rev-vdW-DF2//r2SCAN+rVV10 run on Mo native oxide, modeled as a-MoO3 with 4.1 OH/nm², inhibitor layer of (dimethylamino)trimethylsilane (bound by SiMe3(NMe2) + H* → SiC3H9* + C2H7N), cell footprint 1.46 nm² (remark: r2SCAN+rVV10 missed its lab check on layers' densities and losses; one patch of a glass that a learned potential made) finished: stepwise reaction energy per added molecule for a coverage increase from 0 to 0.7 molecules/nm² = -1.15 eV, stepwise reaction energy per added molecule for a coverage increase from 0.7 to 1.4 molecules/nm² = -0.85 eV, stepwise reaction energy per added molecule for a coverage increase from 1.4 to 2 molecules/nm² = -0.68 eV, stepwise reaction energy per added molecule for a coverage increase from 2 to 2.7 molecules/nm² = -0.70 eV, stepwise reaction energy per added molecule for a coverage increase from 2.7 to 3.4 molecules/nm² = -0.24 eV
r2SCAN+rVV10 run on short-circuited Pt(111)/wurtzite Al0.67Sc0.33N(0001)/Pt(111) capacitor, 8 cation planes thick, ordered alloy with zigzag chains of the rarer cation, at -2% biaxial strain, fcc Pt strained to fit the film, abrupt single-domain model, planes counted from the interface that the polarization points away from (remark: not checked against measurements) finished: polar cation–anion off-centring along the film normal in cation layer 7 = 0.58 Å, polar cation–anion off-centring along the film normal in cation layer 8 = 0.63 Å
ωB97M-V//ωB97X-D3(BJ) run on gaseous TiCl(OH), name: chloro(hydroxo)titanium (remark: the singlet is spin-contaminated, so the true gap is probably about twice this) finished: E(singlet) − E(triplet) = 0.33 eV
DFT (r2SCAN) run on monoclinic InGaZnO4 (P2/m), S on the O site (S(O)), ordered cation arrangement, at the O site with 2 Ga and 2 Zn nearest neighbours, mean distance 1.99 Å, net magnetization 1 μB in charge state +3 and 0 μB in charge state +2, metastable structure in charge state +3 (remark: one charge is never the lowest (negative U); an unsure charge correction; one charge would lose its carrier to a band; this method missed its lab check) finished: transition level ε(+2/+3) measured from the VBM = -0.55 eV, transition level ε(+2/+3) measured down from the CBM = 2.34 eV
optB88-vdW//rev-vdW-DF2 run on BH2OC(CH3)(CHC(CH3)(O)) on Co(0001) (remark: the same calculation in rev-vdW-DF2 missed its lab check) finished: surface binding energy of the adsorbate, Eb (negative if bound) = -1.47 eV, reaction energy of formation from gaseous BH3, H2O, CH4 and H2 = 2.01 eV
scalar-relativistic ωB97M-V run on an isolated pair of neutral Rb and Cs atoms, lowest electronic state found, relative to the separate atoms (remark: not checked against measurements) finished: interaction energy at a separation of 1.4 Å = 71.91 eV, interaction energy at a separation of 1.5 Å = 53.18 eV, interaction energy at a separation of 1.6 Å = 38.75 eV, interaction energy at a separation of 1.8 Å = 20.95 eV, interaction energy at a separation of 2 Å = 11.41 eV, interaction energy at a separation of 2.2 Å = 6.197 eV
r2SCAN-D4//ωB97X-D3(BJ) run on gas-phase dissociative electron attachment e⁻ + GeH3(OMe) → GeH2(OMe) + H⁻ (remark: not checked against measurements) finished: 0 K thermochemical threshold energy = 2.69 eV
hybrid DFT (HSE06) run on α-quartz SiO2 (P3221), Si vacancy defect (v(Si)), total magnetic moment 1 μB for q = -1 and 0 μB for q = -2, metastable configuration at q = -1 (remark: one charge is never the lowest (negative U)) finished: mass-weighted lattice relaxation ΔQ between the -1 and -2 charge states = 2.30 amu^½ Å, maximum atomic displacement between charge states -1 and -2 = 0.24 Å
CCSD(T)//PBE0-D3(BJ) run on gas-phase reaction Ir(iPr-amd)(CO)2 → Ir(iPr-amd)(CO) + CO, iPr-amd: N,N'-diisopropylacetamidinato (remark: not checked against measurements) finished: DH_298 (bond dissociation enthalpy) = 273.0 kJ mol⁻¹
r2SCAN+rVV10 run on AlF3 (amorphous), top Al atom (originally bonded to 5 F) carrying 1 H (the surface has 1 F fewer), simulation cell with a 1.39 nm² cross-section parallel to the surface (remark: one site of one small amorphous model) finished: Al Bader charge = 2.55 e, outward atomic displacement of Al = 0.05 Å, shortest bond length between the Al atom and the surface = 1.81 Å, CN of Al to the surface (remaining bonds, excluding ligands) = 4
DFT-PBEsol run on hexagonal MgAu2Ga (P63/mmc) (remark: not checked against measurements) finished: electron-phonon coupling parameter = 0.296, a-axis transport EPC constant = 0.298, transport electron-phonon coupling constant λtr along c = 0.295, ω_log = 10.3 meV
PBE0-D3(BJ)/SMD//B3LYP-D4 with no outer waters run on the aqueous conversion of [Co(C2O4)(H2O)4] (octahedral, quartet, ligand bound by 2 carboxyl O) to [Co(C2O4)(H2O)3] (trigonal bipyramidal, quartet, ligand bound by 2 carboxyl O), balanced by liquid water; ligand, in any protonation state: oxalate (remark: not checked against measurements) finished: ΔG° at 25 °C = 18.7 kJ mol⁻¹
RPA+rSE@PBEsol//r2SCAN+rVV10 run on PH3/H/Si0.5Ge0.5(100)-(2×1) with 1 ML H, i.e. one H per surface dimer atom, molecular adsorption, coverage 0.82 nm⁻² (remark: not checked against measurements; one random arrangement of the alloy) finished: adsorption energy, negative when adsorption is favourable = -0.25 eV
rev-vdW-DF2 run on single Rh adatom on chlorinated monoclinic HfO2(-111), with 2.3 terminal Cl and 6.9 bridging Cl per nm², including reactions with the surface (remark: the same calculation in r2SCAN+rVV10 missed its lab check; may include a change of the surface itself; it reacts with the surface, and a lower structure may well be missing) finished: adatom binding energy Eb, free-atom reference (positive = bound) = 3.55 eV
r2SCAN ΔSCF on r2SCAN+rVV10 geometries run on bare AlN (10-10) substrate, C atom (bonded to 3 H and C) of intact adsorbed EtOH, coverage 1.08 × 10¹⁴ cm⁻² (remark: its lab check passed, but had no case like this; at best metastable, as a reacted form is lower) finished: C 1s BE (vs. E_vac of the adsorbate-free surface, one-point calibration to experiment) = 290.67 eV
PBE0-D3(BJ) run on gas-phase reaction SnH2 → SnH + H finished: R(Sn-H_LG) in the reactant, LG = leaving group = 1.774 Å, sum of Wiberg-Mayer bond orders to the leaving ligand = 0.97, relaxed force constant of the cleaved bond, before cleavage = 176 N/m, net Bader charge on the leaving group in the reactant = -0.42 e, bond snapping energy (electronic, unrelaxed fragments) = 269 kJ mol⁻¹
r2SCAN on HSE06 geometries run on 4H-SiC, interstitial H atom complexed with P on the Si site (H(i)–P(Si)), 4H polytype, charge +1, spin 1/2, on the hexagonal site of Si, about C3v symmetry, nucleus: Si with 4 C at 1.87 to 1.92 Å, 3.15 Å from the atom with the most spin, mean of 6 alike (remark: this charge is never the stable one; the isotropic part lacks core polarization) finished: ²⁹Si a_iso = -8.85 MHz, b(²⁹Si) (A∥ = a + 2b) = -1.55 MHz
HISS run on regular Si-Si bond with added F near the interface of Si4O5N2 on Si(001), 1.0 Å from interface 1 on the Si side (remark: one site in one model; the defect moves or rebonds away from this site; the same calculation in HSE06 missed its lab check) finished: Fermi energy relative to the Si VBM at which charge states +1 and 0 are equally stable = 1.24 eV, Fermi energy relative to the Si VBM at which charge states 0 and -1 are equally stable = 1.40 eV
r2SCAN+rVV10//rev-vdW-DF2 run on Al(C2H5)F2_ads → Al(C2H5)F_ads + F_ads on aluminum-terminated Al3Ti(110) (remark: this method puts whole depositions too far uphill) finished: ΔE_rxn (species adsorbed separately) = 0.50 eV
r2SCAN-D4//ωB97X-D3(BJ) run on gaseous SiOBr2, name: dibromooxosilicon (remark: not checked against measurements) finished: VEA = 0.67 eV, adiabatic electron affinity = 2.12 eV, VDE of the anion = 3.20 eV
DFT (r2SCAN) run on Ge (Fd-3m), in shear on (001) along [110], other stresses relaxed finished: normal strain εn across the shear plane at γ = 1.4% = 0.0 %, normal strain εn across the shear plane at γ = 3.5% = 0.1 %, normal strain εn across the shear plane at γ = 7% = 0.5 %, normal strain εn across the shear plane at γ = 10.5% = 1.0 %, normal strain εn across the shear plane at γ = 14% = 1.6 %, normal strain εn across the shear plane at γ = 17.5% = 2.4 %
ωB97X-D3(BJ) run on product complex (PC) for the ligand exchange In(CH3)3(g) + BH3(g) → InH(CH3)2(g) + BH2CH3(g), spin singlet finished: entropy relative to the separated reactants at 298 K and 1 bar = -151.3 J/(mol K), d(In–B) of the additional bond between the reactants = 2.42 Å, Mayer bond index of the additional In–B bond joining the two reactants = 0.29, d(In–H) of the additional bond between the reactants = 1.97 Å, Mayer bond index of the additional In–H bond joining the two reactants = 0.32, total Hirshfeld charge of the reactant 1 fragment = 0.25 e
rev-vdW-DF2 run on OH(a) → H(a) + O(a) dissociation step on the Mo(111) facet (remark: not checked against measurements) finished: ΔE_rxn (species adsorbed separately) = -0.62 eV
r2SCAN-D4//ωB97X-D3(BJ) run on gas-phase ion-pair formation e⁻ + tBu → CMe2⁺ + CH3⁻ + e⁻, parent molecule: tert-butyl radical (remark: not checked against measurements) finished: 0 K thermochemical threshold energy = 11.41 eV
r2SCAN-D4//rev-vdW-DF2 run on gaseous Zn2(S2CNEt2)2(Et)2 in the saturated vapor over solid Zn2(S2CNEt2)2(Et)2, molecular solid crystallizing in P21/c, primitive cell containing 2 formula units (remark: the same calculation in rev-vdW-DF2 missed its lab check on differences between like compounds; melting and decomposition are ignored; this method overstates metal-organics' vapor pressures, on average over tenfold) finished: mole fraction at T(P_vap = 1 Torr) = 0.00056
B2GP-PLYP-D3(BJ)//ωB97X-D3(BJ) run on the gas-phase dissociation SnMe3(OiPr) → SnMe2(OiPr) + CH3 (remark: not checked against measurements) finished: bond dissociation energy (BDE) at 0 K = 2.86 eV
DFT (r2SCAN) run on HfO2:Ca (3.12 cat%) in the monoclinic P21/c phase with compensating V_O on 1.56% of sites, stress-free, Hf31CaO63 SQS supercell, one configuration finished: one third of the trace of the static dielectric tensor at fixed strain = 17.5, smallest principal value of εr^S (static) = 14.6, middle principal static relative permittivity at fixed strain = 18.3, ε_max^S (static, largest principal value) = 19.6
DFT (r2SCAN) run on a-In-Ga-O (cation ratio In:Ga = 1:1), In atom (with a share of the trapped electrons; neighbours O at 2.12, 2.14 and 2.16 Å; H at 2.11 Å; nearest metal In at 2.83 Å; 2.11 Å from the defect) at an O vacancy holding one H (charge -1; as H on metal; the missing O was bonded to 2 In and 1 Ga; nearest metals Ga at 1.7 Å, In at 2.3 Å, In at 2.4 Å, Ga at 3.1 Å and In at 3.2 Å) (remark: not checked against measurements; a learned potential made the glass; metals trap two of the electrons, and in HSE06 such forms are almost never as stable as charge +1; without the cell's charged background, about 0.2 eV higher per unit of positive charge; with the core hole its sign may differ) finished: In 1s binding energy shift without final-state effects, relative to the In average in the defect-free film = 0.46 eV, ΔEB(In 1s, initial state) with respect to the same site in the defect-free cell = 0.61 eV
r2SCAN+rVV10 run on a-SiOCN (11 at.% H, Si40O40N18C10H14 supercell), reaction Si-C + H2 → Si-H + H-C of one molecule with one Si-C bond, at one 1.98 Å bond picked for a low product, with the attacked Si bonded to 3 O and 1 C, and the leaving C to 2 H and 2 Si at angles of 101°, 102° and 140° to the bond, before the molecule comes (remark: the glass is a bond-switching model) finished: Bader charge on Si at the site of attack = 3.09 e, QTAIM charge of the leaving C atom = -1.33 e
PBEsol ΔSCF on r2SCAN+rVV10 geometries run on hydroxylated (0001) surface of wurtzite ZnO with 5.6 bridging OH groups per nm², N atom (in C6H6N; bonded to H and C, and to Zn of the surface) of the adsorbed product of the step OH* + aniline → NHPh* + H2O, coverage 0.92 × 10¹⁴ cm⁻² (remark: not checked against measurements; the slab has an unscreened polarization field; the product may have lower forms) finished: N 1s binding energy shift relative to N bonded to 2 H and C in gas-phase aniline = -4.36 eV
HSE06 + transition-state theory with a kT/h prefactor run on an O vacancy near the interface of SiO2 on Si0.75Ge0.25(001) strained to Si, 0.9 Å into the Si0.75Ge0.25 from interface 1, total charge 0, reaction: Si-Si + H2 → Si-H + H-Si (remark: one path at one site in one model; not checked against measurements) finished: zero-point-corrected log10 of the reverse reaction rate in s⁻¹ at 125 °C = -12.3, zero-point-corrected log10 of the reverse reaction rate in s⁻¹ at 400 °C = -1.8
r2SCAN + T-matrix and Boltzmann transport run on β-Ga2O3 (C2/m), O vacancy, O_3c site (two Ga_tet neighbors), charge 0, 1E20 defects/cc, directional avg. (remark: this method missed its lab check; probably a little high, from the phonon mesh; a lower structure may have been missed; this charge state may not be the stable one) finished: reduction in lattice thermal conductivity at 300 K = 11 %, thermal resistivity increment ΔW (300 K) = 6.5 m K/kW